First-principles data

Crystal  Symmetry  Theory  Interband imaginary permittivity ε″ at 3 eV  Interband imaginary permittivity ε″ at 5 eV
titanium tantalum carbide TiTaC2  #166  r2SCAN  13  11